Ni5Pt6Sn [Immm] by DFT-r2SCAN => formation energy from the elements -0.2 eV per atom
Ta3In intermetallic [Pm-3n, cubic] by DFT-PBEsol => formation energy from the elements 0.1 eV per atom
InAsSe [C2/m, monoclinic] by r2SCAN+rVV10 => formation energy from the elements -0.4 eV per atom
calcium aluminum sulfide CaAl2S4 [Fddd, orthorhombic] by DFT-r2SCAN => formation energy from the elements -1.6 eV per atom
Cd2SiS4 [I-42m, tetragonal] by DFT-r2SCAN => formation energy from the elements -0.8 eV per atom
L21 Cu2MnAl by DFT-r2SCAN => formation energy from the elements -0.2 eV per atom
K2UOS3 [Pnma, orthorhombic] by DFT-r2SCAN => formation energy from the elements -1.9 eV per atom
Mg24Al15SbN32 [P1, triclinic] by r2SCANh => formation energy from the elements -1.1 eV per atom
lithium iron chromium oxide Li2FeCrO4 [C2/m, monoclinic] by r2SCAN+U => formation energy from the elements -2.2 eV per atom
scandium cadmium nitride Sc3CdN [Pm-3m, cubic] by DFT-r2SCAN => formation energy from the elements -1.1 eV per atom
strontium phosphide SrP3 [C2/m, monoclinic] by DFT-r2SCAN => formation energy from the elements -0.8 eV per atom
ordered CdTe0.25S0.75 [Pmm2, orthorhombic] by HSE06+D3 => formation energy from the elements -0.7 eV per atom
Cd2ZnTe2Se [Cmc21, orthorhombic] by r2SCAN+rVV10 => formation energy from the elements -0.6 eV per atom
Ca2RuZn3 [R-3m] by DFT-r2SCAN => formation energy from the elements -0.3 eV per atom
Tl2GeTe5 [P4/mbm, tetragonal] by r2SCAN+rVV10 => formation energy from the elements -0.2 eV per atom
TiW3 intermetallic [Fm-3m, cubic] by DFT-r2SCAN => formation energy from the elements 0.0 eV per atom